Relaxed structures from a DFT study of interstitial O near the interface of Hf0.5Zr0.5O2/SiO2 on Si(001)

They can include metastable forms and reference structures, such as a clean host or a free molecule. Learned potentials proposed many of the starting structures, and made any amorphous part.

A periodic cell (H4Hf17O131Si122Zr16, charge -2), relaxed in r2SCAN:
290
Lattice="10.8885 0 0 0 10.8885 0 1.0861 -0.355 38.0228" pbc="T T T"
O 2.873 2.741 0.183
O 8.333 8.127 0.229
Si 4.057 3.864 0.272
Si 9.486 9.273 0.251
Si 1.612 1.737 0.417
Si 2.035 7.058 0.355
Si 4.133 9.41 0.428
Si 7.219 6.973 0.479
Si 7.53 1.799 0.558
Si 9.204 3.582 0.602
Si 0.265 8.147 1.531
Si 2.847 0.064 1.625
Si 5.696 2.788 1.647
Si 8.508 0.025 1.71
Si 3.05 5.471 1.711
Si 5.656 8.197 1.742
Si 8.324 5.388 1.792
Si 0.118 2.766 1.857
Si 4.293 1.39 2.981
Si 9.803 6.799 2.991
Si 1.545 9.532 2.996
Si 7.055 9.579 3.044
Si 1.58 4.166 3.066
Si 4.358 6.809 3.127
Si 9.798 1.299 3.197
Si 6.943 4.108 3.158
Si 5.646 0.03 4.385
Si 2.943 2.746 4.379
Si 8.361 2.709 4.444
Si 0.228 5.493 4.439
Si 2.926 8.192 4.388
Si 8.421 8.169 4.369
Si 5.658 5.47 4.534
Si 0.271 10.837 4.494
Si 1.618 1.375 5.791
Si 6.993 1.366 5.788
Si 4.263 4.087 5.809
Si 9.746 4.095 5.778
Si 1.579 6.848 5.786
Si 7.07 6.84 5.807
Si 4.297 9.546 5.766
Si 9.747 9.5 5.801
Si 8.371 -0.002 7.122
Si 0.222 2.728 7.138
Si 5.644 2.731 7.146
Si 2.917 5.475 7.144
Si 5.67 8.191 7.144
Si 2.96 0.019 7.165
Si 8.401 5.45 7.169
Si 0.215 8.159 7.172
Si 4.319 1.38 8.534
Si 9.723 1.361 8.489
Si 1.566 4.115 8.501
Si 7.006 4.083 8.508
Si 4.301 6.812 8.505
Si 9.751 6.806 8.546
Si 1.577 9.531 8.511
Si 7.033 9.549 8.514
Si 11.062 -0.021 9.847
Si 2.955 2.782 9.85
Si 5.695 0.024 9.883
Si 8.349 2.703 9.867
Si 5.651 5.444 9.875
Si 11.098 5.436 9.899
Si 2.954 8.183 9.874
Si 8.372 8.177 9.886
Si 1.563 1.382 11.098
Si 9.682 4.076 11.217
Si 1.585 6.817 11.231
Si 6.994 6.817 11.234
Si 4.353 9.541 11.222
Si 7.025 1.356 11.308
Si 4.316 4.1 11.287
Si 9.706 9.534 11.283
Si 2.967 0.093 12.436
Si 11.055 2.648 12.465
Si 2.961 5.509 12.62
Si 8.334 5.457 12.591
Si 5.683 8.178 12.646
Si 11.106 8.165 12.595
Si 8.326 -0.047 12.718
Si 5.669 2.725 12.682
Si 1.523 4.043 13.736
Si 1.663 9.6 13.763
Si 4.271 1.321 13.981
Si 9.775 1.311 13.963
Si 6.997 4.128 14.047
Si 9.729 6.803 13.95
Si 4.255 6.912 14.056
Si 7 9.469 14.181
Si 2.601 2.529 15.119
Si 10.931 5.178 15.113
Si 0.55 0.157 15.203
Si 8.702 2.966 15.204
Si 3.275 8.755 15.232
Si 5.09 10.39 15.268
Si 5.821 5.757 15.358
Si 8.239 7.823 15.487
O 1.552 1.377 15.604
O 9.829 4.073 15.668
O 7.042 6.755 15.784
H 0.826 5.794 16.203
O 8.105 2.209 16.507
O 2.947 3.356 16.461
O 11.228 10.222 16.599
H 5.371 -0.08 16.67
O 5.041 5.423 16.741
O 2.484 8.593 16.678
O 8.945 8.068 16.938
Si 1.31 9.32 17.575
O 6.449 3.627 17.882
Si 7.798 2.737 18.023
Si 2.514 3.37 18.037
O 10.017 5.884 18.032
O 1.01 3.981 18.203
Si 5.254 4.678 18.172
Si 9.787 7.476 18.225
O 11.239 8.204 18.227
O 9.18 3.447 18.491
O 2.593 1.863 18.576
O 3.782 4.183 18.666
O 2.061 10.202 18.692
Si 10.427 4.483 18.789
O 7.326 1.493 18.895
O 5.835 5.634 19.325
Si 2.079 0.695 19.571
O 8.968 7.758 19.597
O 11.437 1.049 19.936
O 6.552 10.089 19.926
Si 7.456 0.534 20.189
O 9.05 0.198 20.272
O 10.553 4.708 20.351
O 2.973 0.609 20.893
Si 6.31 5.265 20.851
Si 10.271 0.928 21.029
O 7.735 4.557 21.01
Si 9.221 7.994 21.203
Hf 5.988 8.847 21.344
O 5.243 4.194 21.476
O 6.337 6.737 21.531
O 10.473 8.888 21.462
O 7.089 1.264 21.563
O 9.976 2.354 21.75
O 3.287 5.818 21.728
O 4.121 8.31 21.894
Zr 9.488 4.338 22.002
O 7.899 8.648 21.998
O 9.266 6.601 22.06
O 2.805 3.222 22.209
Si 3.877 4.416 22.282
O 1.536 7.666 22.265
O 10.687 0.189 22.414
Si 3.03 7.241 22.437
O 5.58 10.269 22.665
Hf 3.048 1.115 22.835
O 11.168 4.808 23.184
Zr 0.671 9.273 23.158
O 2.561 10.015 23.219
Zr 7.6 6.832 23.412
Hf 6.74 0.962 23.501
O 1.379 1.84 23.58
O 4.832 1.927 23.563
O 8.363 2.691 23.643
O 6.402 5.176 23.798
O 3.815 4.619 23.93
Hf 10.153 1.474 23.991
O 8.797 5.157 24.022
Hf 1.727 3.816 24.14
O 3.375 7.258 24.099
O 5.88 7.762 24.132
Zr 4.416 9.317 24.183
O 8.412 0.319 24.499
O 10.988 -0.213 24.839
Zr 10.464 6.138 24.766
O 11.516 7.923 24.762
O 8.783 7.618 24.85
Hf 5.017 6.033 25.021
O 3.524 0.41 25.085
Zr 7.471 3.869 25.052
O 5.966 10.352 25.101
O 10.927 3.039 25.272
O 6.63 1.929 25.434
O 1.404 5.516 25.456
Zr 4.534 2.324 25.629
O 2.636 3.041 25.853
O 5.522 4.151 26.005
Hf 2.173 7.364 26.092
O 3.73 8.822 26.098
O 6.783 6.302 26.322
Zr 7.346 -0.049 26.385
O 3.774 6.115 26.58
O 8.946 9.629 26.605
O 9.838 6.034 26.658
Hf 10.733 10.481 26.803
Hf 8.389 7.637 26.873
O 7.983 3.807 27.001
O 1.365 9.134 27.003
Zr 3.152 10.587 26.977
O 1.549 0.865 27.098
O 9.904 1.452 27.055
Hf 0.935 2.779 27.135
O 4.592 1.196 27.364
O 6.747 8.95 27.543
Zr 6.528 5.006 27.961
O 7.269 1.166 28.077
O 1.874 6.85 28.114
O 10.402 3.917 28.242
O 10.022 7.871 28.215
Hf 8.867 2.517 28.396
O 2.258 3.797 28.359
O 4.913 3.824 28.6
Zr 3.417 5.512 28.561
O 8.075 6.175 28.654
Hf 10.014 5.862 28.837
O 5.238 6.571 28.863
O 2.839 9.704 28.985
O 10.68 10.339 28.951
Zr 5.608 1.901 29.146
Zr 0.875 8.514 29.081
Hf 5.877 8.506 29.298
O 0.888 1.925 29.509
O 7.292 3.441 29.459
O 5.428 10.571 29.636
O 3.745 1.538 29.963
Hf 2.377 2.992 30.24
O 9.211 1.844 30.318
O 11.137 6.899 30.265
O 7.427 8.304 30.395
O 2.91 5.136 30.453
Hf 3.655 10.399 30.591
Zr 10.899 0.496 30.65
O 9.582 4.646 30.833
O 4.553 8.569 30.978
O 0.933 9.362 31.009
O 5.873 2.481 31.314
Zr 7.931 3.21 31.437
O 2.006 0.848 31.698
O 1.097 3.702 31.751
Si 7.735 8.448 31.964
O 3.538 3.385 32.137
Si 10.612 4.504 32.055
O 7.127 4.94 32.15
Hf 11.185 7.852 32.2
O 2.444 7.227 32.316
O 9.193 7.889 32.267
O 9.906 0.136 32.407
O 7.476 9.984 32.399
Zr 2.549 5.189 32.53
Si 4.863 2.599 32.574
O 7.82 1.733 32.779
O 11.241 5.813 32.759
O 6.555 7.607 32.801
O 3.258 9.84 32.811
Si 8.427 0.264 33.019
O 4.293 1.136 33.024
O 4.785 5.959 33.026
Hf 4.128 7.973 32.951
Si 2.787 0.472 33.08
Si 6.431 5.963 33.143
O 9.822 3.58 33.179
O 5.459 3.328 33.926
O 11.238 8.725 34.016
O 1.962 0.782 34.411
O 2.485 5.226 34.518
O 7.238 5.865 34.575
O 8.275 0.06 34.653
Si 10.023 3.441 34.816
O 3.495 7.653 34.878
O 11.545 2.892 35.199
O 8.843 2.508 35.386
Si 5.14 2.814 35.439
O 9.67 4.907 35.401
O 9.321 7.465 35.359
Si 10.816 8.148 35.436
Si 1.99 1.957 35.524
O 3.516 2.55 35.456
Si 8.527 6.067 35.541
Si 2.524 6.505 35.496
Si 7.839 1.253 35.639
O 6.23 1.598 35.631
O 11.907 7.028 35.856
O 5.461 3.82 36.703
O 10.832 9.241 36.692
O 1.894 1.267 37.003
O 2.949 5.919 36.975
O 7.889 6.013 37.05
O 8.167 0.784 37.155
H 5.872 9.632 37.248
H 10.799 3.664 37.312
O 4.127 7.929 37.992

A periodic cell (H4Hf17O131Si122Zr16, charge -2), relaxed in r2SCAN:
290
Lattice="10.8885 0 0 0 10.8885 0 1.0861 -0.355 38.0228" pbc="T T T"
O 2.871 2.739 0.184
O 8.329 8.122 0.229
Si 4.055 3.861 0.274
Si 9.484 9.268 0.255
Si 1.611 1.733 0.421
Si 2.033 7.055 0.362
Si 4.13 9.407 0.432
Si 7.216 6.967 0.479
Si 7.529 1.794 0.561
Si 9.202 3.577 0.605
Si 0.262 8.144 1.536
Si 2.846 0.062 1.63
Si 5.694 2.785 1.649
Si 8.507 0.021 1.714
Si 3.05 5.469 1.716
Si 5.654 8.193 1.743
Si 8.323 5.385 1.794
Si 0.117 2.763 1.86
Si 4.291 1.389 2.985
Si 9.8 6.797 2.996
Si 1.543 9.53 3.001
Si 7.053 9.576 3.047
Si 1.579 4.164 3.069
Si 4.356 6.808 3.131
Si 9.796 1.297 3.201
Si 6.941 4.106 3.16
Si 5.645 0.028 4.388
Si 2.942 2.746 4.384
Si 8.36 2.708 4.448
Si 0.227 5.491 4.443
Si 2.925 8.191 4.392
Si 8.418 8.168 4.373
Si 5.657 5.47 4.538
Si 0.269 10.836 4.499
Si 1.616 1.375 5.795
Si 6.991 1.365 5.792
Si 4.261 4.088 5.813
Si 9.744 4.094 5.783
Si 1.578 6.848 5.79
Si 7.068 6.84 5.812
Si 4.295 9.546 5.771
Si 9.745 9.5 5.806
Si 8.37 -0.001 7.127
Si 0.22 2.728 7.144
Si 2.916 5.475 7.15
Si 5.669 8.192 7.149
Si 2.959 0.02 7.17
Si 5.643 2.732 7.151
Si 8.4 5.45 7.173
Si 0.214 8.159 7.176
Si 4.317 1.382 8.539
Si 9.721 1.363 8.495
Si 1.565 4.116 8.508
Si 7.005 4.084 8.512
Si 4.298 6.814 8.511
Si 1.574 9.533 8.514
Si 7.03 9.551 8.519
Si 9.75 6.807 8.551
Si 5.694 0.029 9.888
Si 11.06 -0.019 9.852
Si 8.348 2.708 9.874
Si 2.954 2.783 9.857
Si 5.651 5.445 9.879
Si 11.096 5.437 9.907
Si 2.951 8.186 9.877
Si 8.371 8.178 9.891
Si 1.559 1.385 11.105
Si 9.681 4.08 11.229
Si 1.582 6.82 11.236
Si 6.994 6.817 11.238
Si 4.349 9.547 11.223
Si 7.022 1.363 11.315
Si 4.317 4.102 11.293
Si 9.704 9.536 11.287
Si 2.964 0.098 12.441
Si 11.053 2.649 12.477
Si 2.962 5.512 12.621
Si 8.331 5.461 12.606
Si 5.681 8.183 12.641
Si 11.101 8.166 12.601
Si 8.323 -0.041 12.72
Si 5.671 2.733 12.695
Si 1.524 4.051 13.739
Si 1.661 9.6 13.763
Si 4.269 1.328 13.987
Si 9.768 1.312 13.974
Si 9.722 6.813 13.965
Si 6.998 4.134 14.07
Si 4.26 6.917 14.051
Si 6.99 9.476 14.175
Si 2.597 2.536 15.125
Si 10.935 5.188 15.116
Si 0.549 0.156 15.204
Si 8.707 2.968 15.227
Si 3.275 8.752 15.227
Si 5.084 10.393 15.269
Si 5.819 5.774 15.372
Si 8.227 7.848 15.494
O 1.545 1.383 15.589
O 9.845 4.072 15.673
O 7.039 6.771 15.812
H 0.851 5.805 16.189
O 8.12 2.22 16.541
O 2.93 3.333 16.487
O 11.253 10.237 16.611
H 5.37 -0.083 16.672
O 5.007 5.447 16.741
O 2.483 8.572 16.668
O 8.932 8.155 16.934
Si 1.338 9.329 17.578
O 6.418 3.646 17.85
O 9.981 5.948 17.934
Si 7.779 2.78 18.041
Si 2.467 3.382 18.054
O 0.974 4.033 18.181
Si 5.219 4.686 18.165
Si 9.779 7.535 18.207
O 11.243 8.239 18.241
O 9.141 3.539 18.497
O 2.472 1.895 18.644
O 3.751 4.185 18.671
Si 10.397 4.576 18.743
O 2.145 10.201 18.666
O 7.295 1.56 18.941
O 5.807 5.633 19.322
Si 2.08 0.655 19.61
O 8.977 7.788 19.595
O 6.469 10.122 19.916
O 11.436 0.808 20.047
O 8.983 0.151 20.247
Si 7.407 0.545 20.195
O 10.545 4.934 20.279
O 3.026 0.618 20.901
Si 6.267 5.274 20.854
Si 10.17 0.936 21.025
O 7.702 4.603 21.044
Si 9.203 8.046 21.201
O 9.89 2.484 21.348
Hf 5.933 8.852 21.32
O 5.191 4.207 21.47
O 6.273 6.748 21.53
O 10.422 8.988 21.483
O 7.065 1.243 21.595
O 3.21 5.815 21.74
Zr 9.532 4.363 21.9
O 4.067 8.31 21.916
O 7.846 8.657 21.968
O 9.279 6.661 22.074
O 2.765 3.211 22.228
Si 3.828 4.419 22.283
O 1.472 7.692 22.282
Si 2.961 7.243 22.445
O 10.443 0.324 22.515
O 5.554 10.24 22.675
Hf 3.014 1.121 22.846
O 11.16 4.786 23.166
Zr 11.493 9.316 23.178
O 2.494 10.033 23.208
Zr 7.574 6.809 23.377
Hf 6.73 0.906 23.524
O 1.316 1.827 23.609
O 4.814 1.895 23.566
O 8.444 2.598 23.683
O 6.383 5.154 23.796
O 3.791 4.612 23.932
O 8.781 5.129 23.972
O 3.33 7.248 24.103
O 5.848 7.737 24.137
Hf 10.13 1.429 24.23
Hf 1.7 3.804 24.162
Zr 4.375 9.29 24.168
O 8.355 0.236 24.586
Zr 10.438 6.13 24.73
O 8.739 7.586 24.842
O 11.483 7.918 24.754
O 10.98 10.593 24.901
Zr 7.474 3.839 25.017
Hf 4.999 6.015 25.021
O 3.471 0.404 25.084
O 5.898 10.336 25.115
O 10.939 3.082 25.338
O 6.612 1.915 25.419
O 1.382 5.517 25.438
Zr 4.53 2.301 25.625
O 2.636 3.031 25.875
O 5.518 4.132 26.002
Hf 2.143 7.345 26.086
O 3.694 8.807 26.088
O 6.759 6.285 26.329
Zr 7.295 -0.111 26.407
O 9.83 6.017 26.64
O 3.754 6.1 26.582
O 8.911 9.578 26.645
Hf 8.374 7.589 26.868
Hf 10.692 10.416 26.873
O 9.85 1.411 26.952
O 7.981 3.78 26.969
O 1.347 9.1 27.025
Zr 3.125 10.57 26.965
O 1.508 0.832 27.114
Hf 0.961 2.762 27.17
O 4.581 1.165 27.362
O 6.707 8.914 27.542
Zr 6.522 4.971 27.942
O 7.253 1.136 28.077
O 1.863 6.821 28.126
O 10.389 3.881 28.241
O 10.03 7.844 28.218
Hf 8.853 2.478 28.359
O 2.261 3.789 28.379
O 4.909 3.797 28.596
Zr 3.42 5.504 28.567
O 8.079 6.138 28.641
Hf 10.017 5.835 28.829
O 5.24 6.541 28.868
O 2.828 9.685 28.989
O 10.657 10.319 28.98
Zr 5.597 1.877 29.144
Zr 0.878 8.477 29.1
Hf 5.866 8.478 29.306
O 7.3 3.414 29.434
O 0.896 1.909 29.507
O 5.423 10.548 29.645
O 3.741 1.519 29.969
O 9.213 1.825 30.292
Hf 2.381 2.978 30.257
O 11.134 6.871 30.275
O 7.426 8.281 30.392
O 2.917 5.121 30.465
Hf 3.649 10.379 30.592
Zr 10.899 0.49 30.666
O 9.584 4.628 30.834
O 4.541 8.543 30.979
O 0.93 9.344 31.021
O 5.868 2.479 31.306
Zr 7.932 3.198 31.416
O 2.005 0.836 31.706
O 1.094 3.687 31.756
Si 7.735 8.433 31.962
O 3.535 3.367 32.15
Si 10.61 4.489 32.06
O 7.127 4.924 32.142
Hf 11.182 7.835 32.212
O 2.44 7.212 32.327
O 9.191 7.875 32.269
O 9.904 0.136 32.416
O 7.479 9.97 32.391
Zr 2.548 5.175 32.539
Si 4.868 2.587 32.576
O 7.815 1.723 32.76
O 11.239 5.796 32.769
O 6.555 7.593 32.799
O 3.263 9.827 32.814
Si 8.419 0.256 33.016
O 4.302 1.122 33.025
O 4.787 5.944 33.029
Hf 4.128 7.957 32.957
Si 2.795 0.461 33.085
Si 6.433 5.947 33.14
O 9.82 3.565 33.181
O 5.464 3.318 33.927
O 11.235 8.717 34.021
O 1.97 0.77 34.416
O 2.487 5.215 34.527
O 8.259 0.055 34.649
O 7.243 5.85 34.571
Si 10.022 3.428 34.817
O 3.496 7.641 34.883
O 11.544 2.878 35.199
O 8.839 2.497 35.385
Si 5.138 2.81 35.443
O 9.671 4.895 35.403
O 9.321 7.454 35.36
Si 10.814 8.14 35.442
Si 1.991 1.948 35.527
O 3.515 2.545 35.455
Si 8.528 6.055 35.542
Si 2.523 6.495 35.504
Si 7.834 1.245 35.643
O 6.226 1.591 35.639
O 11.906 7.02 35.859
O 5.458 3.817 36.704
O 10.83 9.233 36.695
O 1.895 1.261 37.007
O 2.947 5.913 36.983
O 7.888 6.004 37.051
O 8.168 0.774 37.157
H 10.796 3.658 37.314
H 5.867 9.63 37.251
O 4.123 7.927 37.995

A periodic cell (H4Hf17O131Si122Zr16), relaxed in r2SCAN:
290
Lattice="10.8885 0 0 0 10.8885 0 1.0861 -0.355 38.0228" pbc="T T T"
O 2.859 2.749 0.143
O 8.325 8.13 0.203
Si 4.037 3.875 0.285
Si 9.466 9.289 0.27
Si 1.6 1.748 0.421
Si 2.014 7.069 0.391
Si 4.115 9.407 0.417
Si 7.21 6.985 0.502
Si 7.518 1.818 0.579
Si 9.192 3.596 0.605
Si 0.25 8.17 1.546
Si 2.839 0.071 1.614
Si 8.494 0.04 1.722
Si 5.681 2.805 1.654
Si 3.041 5.481 1.727
Si 5.643 8.214 1.743
Si 8.322 5.403 1.8
Si 0.111 2.784 1.855
Si 4.281 1.399 2.976
Si 9.795 6.815 3
Si 1.541 9.552 2.999
Si 7.043 9.592 3.049
Si 1.57 4.177 3.072
Si 4.355 6.824 3.131
Si 9.795 1.315 3.197
Si 6.937 4.124 3.16
Si 5.638 0.047 4.384
Si 8.359 2.726 4.44
Si 2.938 2.758 4.377
Si 0.225 5.51 4.442
Si 2.923 8.21 4.385
Si 8.414 8.186 4.37
Si 0.27 -0.031 4.494
Si 5.658 5.487 4.536
Si 1.617 1.393 5.79
Si 6.991 1.383 5.781
Si 4.261 4.101 5.801
Si 9.743 4.112 5.775
Si 1.579 6.867 5.782
Si 7.069 6.857 5.807
Si 9.746 9.519 5.795
Si 4.294 9.562 5.763
Si 8.373 0.019 7.112
Si 0.223 2.749 7.131
Si 5.645 2.749 7.137
Si 2.922 5.494 7.133
Si 5.671 8.211 7.138
Si 2.961 0.037 7.16
Si 8.403 5.469 7.164
Si 0.216 8.18 7.162
Si 4.325 1.396 8.523
Si 9.725 1.383 8.477
Si 1.573 4.137 8.487
Si 7.006 4.103 8.496
Si 4.304 6.83 8.495
Si 9.755 6.828 8.536
Si 1.579 9.549 8.5
Si 7.039 9.568 8.5
Si 11.064 -0.001 9.83
Si 2.965 2.805 9.83
Si 5.706 0.041 9.868
Si 8.352 2.728 9.851
Si 5.659 5.466 9.864
Si 11.111 5.464 9.881
Si 2.96 8.202 9.861
Si 8.377 8.199 9.874
Si 1.573 1.404 11.068
Si 9.69 4.111 11.188
Si 1.593 6.84 11.22
Si 7.002 6.84 11.222
Si 4.369 9.553 11.203
Si 7.034 1.376 11.288
Si 4.325 4.121 11.27
Si 9.711 9.557 11.268
Si 2.986 0.117 12.395
Si 11.06 2.676 12.419
Si 2.974 5.529 12.602
Si 8.358 5.495 12.575
Si 5.693 8.192 12.642
Si 11.114 8.194 12.579
Si 8.332 -0.022 12.701
Si 5.684 2.746 12.659
Si 1.521 4.064 13.695
Si 1.687 9.629 13.721
Si 4.285 1.338 13.946
Si 9.793 1.346 13.92
Si 7.033 4.143 14.01
Si 9.74 6.848 13.954
Si 4.273 6.91 14.055
Si 7.005 9.501 14.17
Si 0.57 0.2 15.138
Si 2.611 2.548 15.056
Si 10.947 5.206 15.079
Si 8.738 2.996 15.177
Si 3.284 8.766 15.191
Si 5.088 10.412 15.248
Si 5.874 5.756 15.327
Si 8.239 7.871 15.492
O 1.57 1.408 15.609
O 9.854 4.105 15.681
O 7.061 6.781 15.781
H 0.848 5.821 16.169
O 3.006 3.424 16.37
O 8.155 2.231 16.494
O 11.189 10.226 16.514
O 2.464 8.591 16.632
H 5.353 -0.058 16.655
O 5.183 5.335 16.739
O 8.883 8.126 16.993
Si 1.278 9.334 17.475
Si 2.558 3.43 17.924
Si 7.878 2.688 18.02
O 6.443 3.444 18.018
O 9.995 5.941 18.02
O 1.048 4.038 18.098
Si 5.321 4.599 18.162
Si 9.776 7.534 18.226
O 11.225 8.252 18.215
O 2.612 1.913 18.442
O 9.215 3.493 18.498
O 3.81 4.203 18.638
O 1.999 10.25 18.59
Si 10.475 4.526 18.669
O 7.621 1.392 18.919
O 5.943 5.544 19.324
Si 2.049 0.759 19.397
O 9.055 7.797 19.683
O 11.418 1.206 19.798
O 6.709 10.05 19.993
O 10.685 4.754 20.248
Si 7.568 0.524 20.266
O 9.137 0.225 20.626
O 2.966 0.61 20.709
Si 6.368 5.159 20.846
Si 10.471 0.998 21.073
O 7.812 4.498 21.114
Si 9.203 8.008 21.291
Hf 5.988 8.741 21.272
O 5.259 4.13 21.467
O 6.365 6.633 21.54
O 6.98 1.294 21.557
O 3.233 5.749 21.694
O 10.322 9.01 21.74
O 4.132 8.2 21.81
O 10.144 2.381 21.908
Zr 9.698 4.436 21.874
O 2.781 3.16 22.092
O 9.338 6.589 22.115
O 7.831 8.552 22.074
Si 3.848 4.345 22.196
O 1.545 7.685 22.191
O 11.337 0.328 22.295
Si 3.023 7.185 22.386
Hf 3.019 1.068 22.616
O 5.472 10.175 22.573
O 11.268 4.788 23.217
Zr 0.752 9.24 23.189
O 2.679 9.989 23.255
Hf 6.498 0.821 23.414
Zr 7.567 6.678 23.398
O 4.726 1.82 23.508
O 1.685 1.869 23.842
O 6.397 5.049 23.847
O 8.573 2.401 23.934
O 3.83 4.55 23.869
O 8.552 0.915 23.971
Hf 10.582 1.544 23.982
O 8.81 4.939 24.003
O 3.349 7.202 24.063
O 5.864 7.638 24.141
Zr 4.424 9.236 24.214
Hf 1.849 3.879 24.268
Zr 10.421 6.06 24.783
O 8.747 7.506 24.842
O 11.502 7.852 24.755
O 10.883 10.633 24.811
O 6.173 10.217 24.942
Hf 4.99 5.944 25.033
Zr 7.416 3.758 25.149
O 3.675 0.263 25.23
O 6.58 1.816 25.349
O 11.03 3.062 25.338
O 1.381 5.491 25.531
Zr 4.496 2.174 25.678
O 2.716 3.051 25.994
O 5.504 4.051 26.034
Hf 2.143 7.329 26.12
O 3.715 8.733 26.127
O 6.744 6.235 26.341
O 8.695 9.756 26.527
O 3.747 6.053 26.588
O 9.777 6.002 26.666
Zr 6.918 -0.225 26.75
Hf 8.327 7.594 26.844
Hf 10.589 10.459 26.846
O 1.51 0.797 27.028
O 7.962 3.769 27.04
O 1.303 9.129 26.99
Zr 3.072 10.47 27.046
O 9.946 1.473 27.116
Hf 0.948 2.731 27.24
O 4.767 0.978 27.381
O 6.577 8.852 27.613
Zr 6.488 4.965 28.011
O 1.852 6.853 28.136
O 9.962 7.926 28.12
O 7.293 1.17 28.186
O 10.395 3.936 28.272
O 2.241 3.775 28.428
Hf 8.892 2.518 28.47
O 4.892 3.742 28.611
Zr 3.36 5.483 28.6
O 8.026 6.202 28.637
Hf 9.961 5.87 28.843
O 5.206 6.478 28.919
O 10.615 10.343 28.944
O 2.788 9.665 29.038
Zr 11.705 8.521 29.096
Zr 5.608 1.907 29.244
O 0.884 1.892 29.471
O 7.295 3.464 29.496
Hf 5.801 8.388 29.464
O 5.424 10.498 29.701
O 3.725 1.502 29.945
O 11.054 6.931 30.232
Hf 2.35 2.959 30.304
O 9.224 1.861 30.363
O 2.889 5.112 30.485
O 7.397 8.225 30.471
Hf 3.643 10.38 30.636
Zr 10.873 0.491 30.69
O 9.548 4.668 30.819
O 4.482 8.509 31.017
O 11.746 9.367 31.014
O 5.836 2.498 31.333
Zr 7.908 3.243 31.507
O 1.975 0.862 31.692
O 1.045 3.679 31.758
Si 7.708 8.42 32.044
Si 10.572 4.505 32.05
O 3.496 3.362 32.167
O 7.068 4.961 32.161
O 9.164 7.855 32.323
Hf 11.152 7.861 32.256
O 9.876 0.137 32.42
O 2.4 7.22 32.35
O 7.461 9.97 32.411
Si 4.832 2.591 32.61
Zr 2.511 5.179 32.584
O 11.218 5.812 32.734
O 7.779 1.717 32.761
O 3.201 9.836 32.797
O 6.504 7.61 32.87
Si 8.395 0.259 33.046
O 4.271 1.104 32.987
Si 2.749 0.476 33.091
O 4.732 5.956 33.068
Hf 4.063 7.96 33.054
O 9.75 3.599 33.16
Si 6.381 5.958 33.198
O 5.439 3.32 33.938
O 11.201 8.732 34.036
O 1.925 0.788 34.409
O 2.428 5.228 34.545
O 7.198 5.842 34.606
O 8.238 0.068 34.666
Si 9.978 3.448 34.819
O 3.414 7.646 34.92
O 11.505 2.893 35.156
O 9.263 7.48 35.344
O 8.786 2.519 35.355
O 3.481 2.559 35.417
O 9.644 4.923 35.377
Si 1.953 1.968 35.532
Si 5.108 2.817 35.47
Si 10.754 8.162 35.468
O 6.19 1.59 35.634
Si 8.494 6.071 35.57
Si 2.444 6.491 35.557
Si 7.802 1.258 35.667
O 11.825 7.013 35.856
O 5.435 3.837 36.702
O 10.802 9.26 36.696
O 1.867 1.285 36.999
O 2.88 5.914 37.014
O 7.873 6.009 37.071
O 8.154 0.802 37.166
H 5.848 9.619 37.227
H 10.765 3.663 37.299
O 4.116 7.917 37.971
